{"compound": "ZnMo2O4", "space_group": "Fd-3m, #227", "method": "r²SCAN+U", "zinc phonon band centre [1/cm]": 182, "molybdenum phonon band centre [1/cm]": 220, "oxygen phonon band centre [1/cm]": 459}
{"compound": "KNaEuTaO5", "space_group": "P4/nmm", "method": "r2SCAN meta-GGA", "potassium phonon band centre [1/cm]": 109, "sodium phonon band centre [1/cm]": 240, "europium phonon band centre [1/cm]": 133, "tantalum phonon band centre [1/cm]": 189, "oxygen phonon band centre [1/cm]": 415}
{"compound": "TlCuPO4", "space_group": "C2/c, #15", "method": "r2SCAN meta-GGA", "thallium phonon band centre [1/cm]": 50, "copper phonon band centre [1/cm]": 215, "phosphorus phonon band centre [1/cm]": 617, "oxygen phonon band centre [1/cm]": 496}
{"compound": "Na2ZnSiO4", "space_group": "Pna21", "method": "r2SCAN meta-GGA", "sodium phonon band centre [1/cm]": 202, "zinc phonon band centre [1/cm]": 191, "silicon phonon band centre [1/cm]": 582, "oxygen phonon band centre [1/cm]": 472}
{"compound": "HfZr3S8", "space_group": "R-3m, #166", "method": "r²SCAN+rVV10", "hafnium phonon band centre [1/cm]": 108, "zirconium phonon band centre [1/cm]": 154, "sulfur phonon band centre [1/cm]": 253}
{"compound": "CuCr(PO4)2", "space_group": "P21/m", "method": "r²SCAN+U", "copper phonon band centre [1/cm]": 217, "chromium phonon band centre [1/cm]": 304, "phosphorus phonon band centre [1/cm]": 605, "oxygen phonon band centre [1/cm]": 517}
{"compound": "MnRhTiS4", "space_group": "Cm", "method": "r2SCAN meta-GGA", "manganese phonon band centre [1/cm]": 140, "rhodium phonon band centre [1/cm]": 151, "titanium phonon band centre [1/cm]": 218, "sulfur phonon band centre [1/cm]": 253}
{"compound": "MgZn4Se5", "space_group": "P3m1, #156", "method": "r2SCAN meta-GGA", "magnesium phonon band centre [1/cm]": 266, "zinc phonon band centre [1/cm]": 144, "selenium phonon band centre [1/cm]": 153}
{"compound": "CuMgZn2Se4", "space_group": "I-42m, #121", "method": "r2SCAN meta-GGA", "copper phonon band centre [1/cm]": 137, "magnesium phonon band centre [1/cm]": 242, "zinc phonon band centre [1/cm]": 140, "selenium phonon band centre [1/cm]": 147}
{"compound": "Zr3O", "space_group": "R32, #155", "method": "r2SCAN meta-GGA", "zirconium phonon band centre [1/cm]": 169, "oxygen phonon band centre [1/cm]": 409}
{"compound": "Ca2ZnPN", "space_group": "P21/m", "method": "r2SCAN meta-GGA", "calcium phonon band centre [1/cm]": 196, "zinc phonon band centre [1/cm]": 173, "phosphorus phonon band centre [1/cm]": 238, "nitrogen phonon band centre [1/cm]": 414}
{"compound": "NiIn2GeO6", "space_group": "R3, #146", "method": "r²SCAN+U", "nickel phonon band centre [1/cm]": 217, "indium phonon band centre [1/cm]": 175, "germanium phonon band centre [1/cm]": 273, "oxygen phonon band centre [1/cm]": 462}
{"compound": "BaSiN2", "space_group": "Cmce, #64", "method": "r2SCAN meta-GGA", "barium phonon band centre [1/cm]": 102, "silicon phonon band centre [1/cm]": 521, "nitrogen phonon band centre [1/cm]": 540}
{"compound": "CoPt2O6", "space_group": "P-31m, #162", "method": "r²SCAN+U", "phonon band centre [1/cm]": 385, "Debye temperature from the mean lattice vibrational frequency [K]": 738, "widest gap in the phonon density of states [1/cm]": 102, "vibrational energy at 0 K [meV/atom]": 71.5, "specific heat c_v at 298 K [kJ/(kg K)]": 0.303}
{"compound": "double perovskite NiMnSc2O6", "method": "r²SCAN+U", "nickel phonon band centre [1/cm]": 242, "manganese phonon band centre [1/cm]": 354, "scandium phonon band centre [1/cm]": 259, "oxygen phonon band centre [1/cm]": 451}
{"compound": "lead dioxide", "space_group": "C2/m, #12", "method": "r2SCAN meta-GGA", "lead phonon band centre [1/cm]": 128, "oxygen phonon band centre [1/cm]": 384}
{"compound": "Ba2H3I", "space_group": "P-3m1, #164", "method": "r2SCAN meta-GGA", "barium phonon band centre [1/cm]": 83, "hydrogen phonon band centre [1/cm]": 719, "iodine phonon band centre [1/cm]": 66}
{"compound": "Ca3Ta2O8", "space_group": "I41/a, #88", "method": "r2SCAN meta-GGA", "calcium phonon band centre [1/cm]": 225, "tantalum phonon band centre [1/cm]": 178, "oxygen phonon band centre [1/cm]": 435}
{"compound": "BaSi2As2", "space_group": "P42mc, #105", "method": "r²SCAN+rVV10", "barium phonon band centre [1/cm]": 78, "silicon phonon band centre [1/cm]": 316, "arsenic phonon band centre [1/cm]": 156}
{"compound": "CaLaNiFeO6", "space_group": "Pc, #7", "method": "r²SCAN+U", "calcium phonon band centre [1/cm]": 194, "lanthanum phonon band centre [1/cm]": 128, "nickel phonon band centre [1/cm]": 260, "iron phonon band centre [1/cm]": 319, "oxygen phonon band centre [1/cm]": 373}
{"compound": "Ba3CuPtO6", "space_group": "C2/c, #15", "method": "r2SCAN meta-GGA", "barium phonon band centre [1/cm]": 110, "copper phonon band centre [1/cm]": 200, "platinum phonon band centre [1/cm]": 189, "oxygen phonon band centre [1/cm]": 386}
{"compound": "CaAl2P2", "space_group": "P63/mmc, #194", "method": "r2SCAN meta-GGA", "calcium phonon band centre [1/cm]": 182, "aluminum phonon band centre [1/cm]": 277, "phosphorus phonon band centre [1/cm]": 270}
{"compound": "NH4ZnBP2O8", "space_group": "P-1, #2", "method": "r2SCAN meta-GGA", "nitrogen phonon band centre [1/cm]": 613, "hydrogen phonon band centre [1/cm]": 1742, "zinc phonon band centre [1/cm]": 189, "boron phonon band centre [1/cm]": 834, "phosphorus phonon band centre [1/cm]": 650, "oxygen phonon band centre [1/cm]": 547}
{"compound": "Ca2H3Br", "space_group": "P-3m1", "method": "r2SCAN meta-GGA", "calcium phonon band centre [1/cm]": 171, "hydrogen phonon band centre [1/cm]": 873, "bromine phonon band centre [1/cm]": 98}
{"compound": "SrCaCuO3", "space_group": "C2/m", "method": "r2SCAN meta-GGA", "strontium phonon band centre [1/cm]": 155, "calcium phonon band centre [1/cm]": 217, "copper phonon band centre [1/cm]": 228, "oxygen phonon band centre [1/cm]": 365}
{"compound": "rock-salt LiCl", "space_group": "Fm-3m", "method": "r2SCAN meta-GGA", "lithium phonon band centre [1/cm]": 240, "chlorine phonon band centre [1/cm]": 150}
{"compound": "BaMnAsF", "space_group": "P4/nmm, #129", "method": "r2SCAN meta-GGA", "barium phonon band centre [1/cm]": 98, "manganese phonon band centre [1/cm]": 167, "arsenic phonon band centre [1/cm]": 148, "fluorine phonon band centre [1/cm]": 229}
{"compound": "ZrCl4", "space_group": "P2/c", "method": "r²SCAN+rVV10", "zirconium phonon band centre [1/cm]": 179, "chlorine phonon band centre [1/cm]": 177}
{"compound": "BaSrNiWO6", "space_group": "F-43m", "method": "r²SCAN+U", "barium phonon band centre [1/cm]": 122, "strontium phonon band centre [1/cm]": 103, "nickel phonon band centre [1/cm]": 218, "tungsten phonon band centre [1/cm]": 199, "oxygen phonon band centre [1/cm]": 415}
{"compound": "Mg2MnSe3", "space_group": "Imm2", "method": "r²SCAN+rVV10", "magnesium phonon band centre [1/cm]": 250, "manganese phonon band centre [1/cm]": 163, "selenium phonon band centre [1/cm]": 137}
{"compound": "NaLi3(NH2)4", "space_group": "I-4, #82", "method": "r2SCAN meta-GGA", "sodium phonon band centre [1/cm]": 177, "lithium phonon band centre [1/cm]": 403, "nitrogen phonon band centre [1/cm]": 430, "hydrogen phonon band centre [1/cm]": 1559}
{"compound": "Ga2GeO5", "space_group": "Pnnm, #58", "method": "r2SCAN meta-GGA", "gallium phonon band centre [1/cm]": 236, "germanium phonon band centre [1/cm]": 308, "oxygen phonon band centre [1/cm]": 493}